Simulation summary

Q: What does HSE06 (partly with r2SCAN force constants) + T-matrix and Boltzmann transport give for C at the O position (C_O) in corundum-type gallium oxide (q = -1, 1 unpaired spin, defect density 1e20 cm⁻³, without phonon-carrier scattering) (remark: the same calculation in r2SCAN missed its lab check on dopants that give free carriers; leaves out scattering by the defect's spin or reorientation; the change in the bonds probably reaches beyond the atoms calculated)?
A: The avg. phonon-defect scattering rate (ΔM only, f = 1.5 THz) is 0.00070 ns⁻¹, the avg. phonon-defect scattering rate (ΔM only, f = 2 THz) is 0.0021 ns⁻¹, the avg. phonon-defect scattering rate (ΔM only, f = 3 THz) is 0.0091 ns⁻¹, the avg. phonon-defect scattering rate (ΔM only, f = 4 THz) is 0.020 ns⁻¹, the avg. phonon-defect scattering rate (ΔM only, f = 6 THz) is 0.016 ns⁻¹ and the avg. phonon-defect scattering rate (ΔM only, f = 8 THz) is 0.37 ns⁻¹.

Q: What does binary-encounter-Bethe (BEB) theory on G0W0 levels//ωB97X-D3(BJ) give for gaseous Pt(CO)3(CNMe) (name: tricarbonyl(methyl isocyanide)platinum) (remark: not checked against measurements)?
A: The peak total electron-impact ionisation cross-section is 22.9 Å² and the electron energy E_max at peak ionization cross section is 82 eV.

Task: estimate the HSE06 result for a pair made of a native C interstitial and the H interstitial (Cᵢ–Hᵢ) in 4H-silicon carbide (spin-polarized, total moment 0 μB at charge state +1 and 1 μB at charge state 0).
Answer: (+/0) defect level above the top of the valence band 1.36 eV and (+/0) defect level below the bottom of the conduction band 1.78 eV

Q: What does DD-r2SCAN give for a pair made of S at the N position and S at the N position (S_N–S_N) in wurtzite aluminum nitride (lowest-energy configuration for each charge state) (remark: not checked against measurements)?
A: The algebraically smallest eigenvalue of P_ij, the elastic dipole tensor, in the 0 charge state (positive if the crystal expands) is 32.8 eV, the intermediate eigenvalue of the elastic dipole tensor in charge state 0 (positive for lattice expansion) is 38.8 eV and the largest principal value of the elastic dipole tensor in charge state 0 (positive for lattice expansion) is 43.4 eV.

Q: What does r2SCAN molecular dynamics give for the S PKA in molybdenum disulfide (2H polytype, coordination 3 to Mo, 150-atom box at 0 K, r2SCAN+rVV10-relaxed lattice, recoil direction about 3° from [0001], 47° away from a neighbour bond, impact parameter 0.2 Å relative to the S atom 3.1 Å ahead, single 32.6 eV recoil trajectory)?
A: The kinetic energy of the primary knock-on atom at 4.06 fs is 29.57 eV, the kinetic energy of the primary knock-on atom at 5.77 fs is 26.56 eV, the kinetic energy of the primary knock-on atom at 8.54 fs is 21.06 eV, the kinetic energy of the primary knock-on atom at 11.67 fs is 15.78 eV, the kinetic energy of the primary knock-on atom at 18.96 fs is 1.91 eV and the kinetic energy of the primary knock-on atom at 26.11 fs is 0.79 eV.

Q: What does HSE06 on r2SCAN geometries give for an Mo atom dissolved interstitially in amorphous Na₂Si₂O₅ (mean over the most stable site of each cell) (remark: not checked against measurements; a learned potential made the glass)?
A: The (3+/2+) defect level above the top of the valence band is 2.45 eV, the (2+/+) defect level above the top of the valence band is 3.69 eV and the (+/0) defect level above the top of the valence band is 3.87 eV.

Q: What does r2SCAN+rVV10 with HSE06 band edges give for Ir at the Ga position (Ir_Ga) in gallium antimonide-I?
A: The maximum stable charge state, q_max is 1 e and the lower end of the stable charge-state range is -1 e.

Task: estimate the RPBE on r2SCAN geometries result for vacancy-assisted Re migration in cubic trimolybdenum silicide (Pm-3n, #223) (replacing molybdenum, with a molybdenum-site vacancy as its partner) (remark: not checked against measurements).
Answer: E_b(solute–vacancy), with E_b > 0 for attraction 0.17 eV

Q: What does r²SCAN give for Ca on Ga's site with added H near the interface of Si3N4 on the polar faces of GaN (3.0 Å deep in GaN, interface 1, Ga-face (0001) GaN/Si₃N₄) (remark: one site in one model; its depth differs with its charge; not checked against measurements)?
A: The ΔE(passivation) with H₂ molecules as the source or sink of atoms, for ε_F at midgap in GaN (negative values exothermic) is -1.25 eV.

Task: estimate the PBEsol (partly with r2SCAN force constants) + T-matrix and Boltzmann transport result for the Na interstitial (Naᵢ) in B4 zinc oxide (+1 charge state, 1 × 10²⁰ defects per cm³, excluding scattering by free carriers, isotropic average) (remark: the same calculation in r2SCAN missed its lab check on dopants that give free carriers; the defect's scattering is probably a little low).
Answer: LTC at room temperature with a 20 nm boundary MFP 8.08 W m⁻¹ K⁻¹, LTC at room temperature with a 100 nm boundary MFP 14.3 W m⁻¹ K⁻¹ and LTC at room temperature with a 1000 nm boundary MFP 23.3 W m⁻¹ K⁻¹

Task: estimate the rev-vdW-DF2 result for the dissociation of adsorbed ScI₃ into adsorbed ScI₂ and I on Al/Sc-terminated Al₃Sc(111) at a preadsorbed Sc coverage of 10.3 nm⁻² (slab area 1.16 × 10⁻¹⁴ cm² per cell) (remark: the saddle has no imaginary mode on a rigid slab).
Answer: breaking Sc-I bond distance at the TS 3.45 Å, Bader charge on the adsorbate in the transition state (net) -1.86 e and ZPE difference between transition state and initial state -0.01 eV

Q: What does LAK on r2SCAN geometries give for an O atom (bonded to 1 In and 2 Ga; 2.68 Å from the defect) at interstitial H (charge -1; as H on metal; nearest metals Ga at 1.5 Å, Zn at 2.3 Å, Ga at 3.1 Å, Ga at 3.2 Å and Ga at 3.2 Å) in a-In–Ga–Zn–O with cation ratio In:Ga:Zn = 1:2:1 (remark: such values missed their lab check; a learned potential made the glass; usually not the lowest form at this charge)?
A: The ¹⁷O quadrupolar coupling constant C_Q is 5.68 MHz.